With r²SCAN, we obtain for Hg4Si3GeS4 (space group Cm) a calculated energy gap of 0.4 eV.
Calculations on the (001) surface of RhAsS (space group P213) (11.5 Å film) with HSE06 yield a calculated energy gap of 0.9 eV. In the lab, bulk RhAsS (phase not stated) shows a band gap of 1.2 eV.
Calculations on Al8Sb3P5 (space group C2) with HSE12s yield a calculated energy gap of 1.2 eV.
With r²SCAN, we obtain for a (010)-oriented surface of Al3BNP3 (space group #8) (film thickness 3.5 Å) a calculated energy gap of 2.5 eV.
Calculations on a free-standing 2D crystal of Ta2TiPt2Se10 (space group #8) (1-layer-thick film) with HSE06+D3(BJ) yield a calculated energy gap of 0.0 eV.
Calculations on the (010) surface of BaAgSbSe3 (space group P21/m) (8.5 Å film) with optB88-vdW yield a calculated energy gap of 1.2 eV.
Calculations on Fr4OCl2 (space group #139) with HISS yield a calculated energy gap of 1.7 eV.
Calculations on a (100)-oriented surface of La6AgGa (space group #139) (film thickness 13.3 Å) with HSE06 yield a calculated energy gap of 0.0 eV.
Calculations on a (110)-oriented surface of antifluorite rubidium(I) oxide (space group #225) (film thickness 4.7 Å) with HSE06 yield a calculated energy gap of 1.5 eV.
With HSE06, we obtain for the (100) surface of Cd4ZnS5 (space group Imm2) (4.0 Å film) a calculated energy gap of 3.2 eV.
Calculations on MgAsP (space group #33) with HSE06 yield a calculated energy gap of 2.0 eV.
Calculations on a (100)-oriented surface of Y2Sc2CSb2 (space group #139) (film thickness 11.1 Å) with r²SCAN yield a calculated energy gap of 0.0 eV.
Calculations on Hf3TiS4Se4 (space group #8) with HSE06+D3 yield a calculated energy gap of 1.0 eV.
Calculations on a (010)-oriented surface of HgTl2SnI4 (space group #12) (film thickness 9.3 Å) with r²SCAN yield a calculated energy gap of 2.3 eV.
With r²SCAN, we obtain for the (010) surface of CdGa4Bi4S (space group R3m) (6.6 Å film) a calculated energy gap of 0.4 eV.
With HSE06, we obtain for a (100)-oriented surface of TaIr2Cu (space group #139) (film thickness 4.0 Å) a calculated energy gap of 0.0 eV.
With PBEsol, we obtain for a (11-20)-oriented surface of wurtzite aluminum monophosphide (space group #186) (film thickness 7.7 Å) a calculated energy gap of 1.8 eV. Experiment gives bulk AlP (F-43m) a band gap of 2.45 eV (300 K).
Calculations on La6As2S (space group #12) with HSE06 yield a calculated energy gap of 0.0 eV.
Calculations on SrCaAg6 (space group Pmm2) with MS1 yield a calculated energy gap of 0.0 eV.
With optB86b-vdW, we obtain for a free-standing 2D crystal of Hf3SnSe8 (space group #10) (1-layer-thick film) a calculated energy gap of 0.0 eV.
Calculations on a (010)-oriented surface of MgIrP (space group #14) (film thickness 10.3 Å) with r²SCAN yield a calculated energy gap of 0.0 eV.
Calculations on SrLaGe4 (space group #119) with HSE06 yield a calculated energy gap of 0.0 eV.
With PBEsol, we obtain for a (11-20)-oriented surface of KO3Br (space group #160) (film thickness 8.9 Å) a calculated energy gap of 4.0 eV.
Calculations on Cu4Cd2HfSnS8 (space group #38) with M08-SO yield a calculated energy gap of 4.0 eV.
Calculations on a (010)-oriented surface of Cs2NiPo2 (space group #71) (film thickness 12.6 Å) with vdW-DF-C09 yield a calculated energy gap of 0.0 eV.
Calculations on a (100)-oriented surface of In3SnBi (space group #12) (film thickness 11.4 Å) with HSE12s+SOC yield a calculated energy gap of 0.0 eV.
With HSE06, we obtain for Hg2Zn2S3Se (space group Cm) a calculated energy gap of 1.4 eV.
Calculations on a (11-20)-oriented surface of TiNb3C3 (space group #160) (film thickness 4.6 Å) with HSEsol yield a calculated energy gap of 0.0 eV.
With LDA, we obtain for CaLa2ZrO6 (space group #14) a calculated energy gap of 4.5 eV.
With PBEsol, we obtain for SrCaMg4As2P2 (space group Cmmm) a calculated energy gap of 0.2 eV.
Calculations on Sr2AsCl (space group #166) with HISS yield a calculated energy gap of 2.2 eV.
With HISS, we obtain for a (10-10)-oriented surface of La3Pt2CuIn3 (space group #189) (film thickness 6.7 Å) a calculated energy gap of 0.0 eV.